Li3Na3TePo2 [Imm2, orthorhombic] by DFT-PBEsol => static relative permittivity 9.2